Simulation summary

* Hg4SSeTe2 (space group R-3m), at 1.5 GPa: DFT (LDA) density of states within about 0.2 eV of the Fermi level 0.500 states/eV per atom